Simulation summary

Crystal, Case, Functional, Result
second intermediate in the aqueous cleavage of the Si-Ge bond of SiH2(GeH3)-GeH3 (a cluster model of SiGe) by OH⁻ with N(CH3)4⁺, "3 further explicit waters, etchant at 1 mol/L, its parts already together, associative path; at this point: with the bond broken and a new group on the center", ωB97M-V/SMD//B3LYP-D4, intrinsic atomic orbital charge on the central Si 0.89 e; intrinsic atomic orbital charge on the leaving Ge -0.43 e; Si-O Wiberg bond order (new bond) 0.76
the third transition state in the aqueous cleavage of the Si-Si bond of Si(OH)-Si under the dimer of a nine-atom cage cut from Si(100) and capped with H (a cluster model of silicon) by HF2⁻, "3 further explicit waters, etchant at 1 mol/L, associative path; at this point: 3 H transfers", ωB97M-V/SMD//B3LYP-D4, intrinsic atomic orbital charge on the central Si 1.17 e; intrinsic atomic orbital charge on the leaving Si -0.11 e
"the second intermediate in the aqueous cleavage of the Si-Si bond of Si(OH)2-Si on an edge of a ten-atom cage cut from silicon and capped with H, as on a (100) face (a cluster model of silicon) by HF", "3 further explicit waters, etchant at 1 mol/L, associative path; at this point: with the bond broken and a new group on the center", ωB97M-V/SMD//B3LYP-D4, intrinsic atomic orbital charge on the central Si 1.62 e; intrinsic atomic orbital charge on the leaving Si -0.38 e; Si-F Wiberg bond order (new bond) 0.61
third transition state in the aqueous oxidation of the Si-Sn bond of Si(OH)3-SnH3 (a cluster model of SiGeSn) by H2O2, "3 further explicit waters, etchant at 1 mol/L, multistep oxidation; at this point: Sn-O forms, O-O breaks and H transfer", ωB97M-V/SMD//B3LYP-D4, intrinsic atomic orbital charge on the central Si 1.96 e; intrinsic atomic orbital charge on the leaving Sn -0.14 e
second intermediate in the aqueous cleavage of the Si-C bond of Si(OH)3-C(SiH3)3 (a cluster model of SiC or SiCO) by HF2⁻, "3 further explicit waters, etchant at 1 mol/L, associative path; at this point: with the bond broken and a new group on the center", ωB97M-V/SMD//B3LYP-D4, intrinsic atomic orbital charge on the central Si 2.00 e; intrinsic atomic orbital charge on the leaving C -1.52 e; Si-F Wiberg bond order (new bond) 0.61
intermediate in the aqueous cleavage of the Si-Ge bond of Si(GeH3)(OH)2-GeH3 (a cluster model of SiGe) by acid hydrolysis with H3O⁺, "3 further explicit waters, etchant at 1 mol/L, direct path with no adduct; at this point: with the bond broken and a new group on the center", ωB97M-V/SMD//B3LYP-D4, intrinsic atomic orbital charge on the central Si 1.57 e; intrinsic atomic orbital charge on the leaving Ge -0.32 e
third transition state in the aqueous cleavage of the Si-Si bond of SiH(OH)2-SiH3 (a cluster model of silicon) by OH⁻, "3 further explicit waters, etchant at 1 mol/L, associative path; at this point: H transfer", ωB97M-V/SMD//B3LYP-D4, intrinsic atomic orbital charge on the central Si 1.64 e; intrinsic atomic orbital charge on the leaving Si -0.04 e
"second intermediate in the aqueous cleavage of the Si-Si bond of Si(OH)2-Si on an edge of a ten-atom cage cut from silicon and capped with H, as on a (100) face (a cluster model of silicon) by OH⁻", "3 further explicit waters, etchant at 1 mol/L, associative path; at this point: with the bond broken and a new group on the center", ωB97M-V/SMD//B3LYP-D4, intrinsic atomic orbital charge on the central Si 1.58 e; intrinsic atomic orbital charge on the leaving Si -0.43 e
the third transition state in the aqueous cleavage of the Si-Si bond of Si(SiH3)(OH)F-SiH3 (a cluster model of silicon) by HF, "3 further explicit waters, etchant at 1 mol/L, associative path; at this point: H transfer", ωB97M-V/SMD//B3LYP-D4, intrinsic atomic orbital charge on the central Si 1.62 e; intrinsic atomic orbital charge on the leaving Si -0.12 e
second intermediate in the aqueous cleavage of the Si-Ge bond of Si(OSiH3)2(GeH3)-GeH3 (a cluster model of SiGe under its native oxide) by HF2⁻, "3 further explicit waters, etchant at 1 mol/L, associative path; at this point: with the bond broken and a new group on the center", ωB97M-V/SMD//B3LYP-D4, intrinsic atomic orbital charge on the central Si 1.59 e; intrinsic atomic orbital charge on the leaving Ge -0.38 e; Si-F Wiberg bond order (new bond) 0.61
the second intermediate in the aqueous cleavage of the Si-Si bond of SiH2(OH)-Si(OH)3 (a cluster model of silicon) by HF, "3 further explicit waters, etchant at 1 mol/L, associative path; at this point: with the bond broken and a new group on the center", ωB97M-V/SMD//B3LYP-D4, intrinsic atomic orbital charge on the central Si 1.42 e; intrinsic atomic orbital charge on the leaving Si 1.00 e; Si-F Wiberg bond order (new bond) 0.59
TS3 structure on the Si–O cleavage pathway of SiF3-OSi(OH)3 (a molecular model of SiO2) reacting with HCl in water, "3 further explicit waters, etchant at 1 mol/L, its parts already together, associative path; at this point: Si-O breaks", ωB97M-V/SMD//B3LYP-D4, intrinsic atomic orbital charge on the central Si 1.89 e; intrinsic atomic orbital charge on the leaving O -0.90 e